Calculations on Ag4AlTe2I3 [I-4m2] with a fit to the RPA's screening (on r2SCAN's bands) yield a reciprocal screening length of 1.17 Å⁻¹.

With a fit to the RPA's screening (on r2SCAN's bands), we obtain for Bi2SiO8S [I-4] a reciprocal screening length of 1.41 Å⁻¹.

With a fit to the RPA's screening (on r2SCAN's bands), we obtain for Zn20Ge2Si18AsN39 [P1] a reciprocal screening length of 1.42 Å⁻¹.

Calculations on Bi2Ca5I4 [P2/m] with a fit to the RPA's screening (on r2SCAN's bands) yield a reciprocal screening length of 1.13 Å⁻¹.

With a fit to the RPA's screening (on r2SCAN's bands), we obtain for RbTh2As3O12 [C2/c] a reciprocal screening length of 1.36 Å⁻¹.

With a fit to the RPA's screening (on r2SCAN's bands), we obtain for 2H-SnS2 a reciprocal screening length of 1.27 Å⁻¹.

Calculations on chalcopyrite-type BeSiP2 with a fit to the RPA's screening (on r2SCAN's bands) yield a reciprocal screening length of 1.28 Å⁻¹.

Calculations on Sr2RbNF2 [P-3m1] with a fit to the RPA's screening (on r2SCAN's bands) yield a reciprocal screening length of 1.30 Å⁻¹.

With a fit to the RPA's screening (on r2SCAN's bands), we obtain for Mg3Be4Te7 [P21] a reciprocal screening length of 1.16 Å⁻¹.

Calculations on Sn2SrLi2Te4 [R-3m] with a fit to the RPA's screening (on r2SCAN's bands) yield a reciprocal screening length of 1.12 Å⁻¹.

Calculations on Ta3HgSrTl3O14 [R-3m] with a fit to the RPA's screening (on r2SCAN's bands) yield a reciprocal screening length of 1.36 Å⁻¹.

Calculations on TiGa4InSc3ZnO15 [P2_1] with a fit to the RPA's screening (on r2SCAN's bands) yield a reciprocal screening length of 1.42 Å⁻¹.

Calculations on Cd2Sr3As2Se2 [R-3m] with a fit to the RPA's screening (on r2SCAN's bands) yield a reciprocal screening length of 1.20 Å⁻¹.

Calculations on CuAl2PN4 [I-42m] with a fit to the RPA's screening (on r2SCAN's bands) yield a reciprocal screening length of 1.44 Å⁻¹.

With a fit to the RPA's screening (on r2SCAN's bands), we obtain for SiAsH [P3m1] a reciprocal screening length of 1.12 Å⁻¹.

With a fit to the RPA's screening (on r2SCAN's bands), we obtain for BaSrO2 [R-3m] a reciprocal screening length of 1.36 Å⁻¹.

With a fit to the RPA's screening (on r2SCAN's bands), we obtain for Mg2SeS [R-3m] a reciprocal screening length of 1.26 Å⁻¹.

With a fit to the RPA's screening (on r2SCAN's bands), we obtain for BaAl2Si2O8 [P-3] a reciprocal screening length of 1.35 Å⁻¹.

Calculations on stillwellite-type BaBAsO5 with a fit to the RPA's screening (on r2SCAN's bands) yield a reciprocal screening length of 1.39 Å⁻¹.

Calculations on NaLaTi2O6 [R32] with a fit to the RPA's screening (on r2SCAN's bands) yield a reciprocal screening length of 1.42 Å⁻¹.

Calculations on Ga3InN4 [Pmn2_1] with a fit to the RPA's screening (on r2SCAN's bands) yield a reciprocal screening length of 1.38 Å⁻¹.

With a fit to the RPA's screening (on r2SCAN's bands), we obtain for CdMgSr3As2Se2 [R3m] a reciprocal screening length of 1.19 Å⁻¹.

With a fit to the RPA's screening (on r2SCAN's bands), we obtain for Zn3MgO4 [Cm] a reciprocal screening length of 1.38 Å⁻¹.

Calculations on AgKRbSeCl [Cmc2_1] with a fit to the RPA's screening (on r2SCAN's bands) yield a reciprocal screening length of 1.14 Å⁻¹.